HISS predicts that interstitial H near the interface of SiO2 on 4H-SiC(1-100) (5.6 Å into the 4H-SiC from interface 2, bonded to 1 C at charge +1, bonded to 4 Si at charge -1) (remark: one site in one model; the same calculation in HSE06 missed its lab check) has a transition level above valence band of 4H-SiC (+1/-1) of 2.12 eV.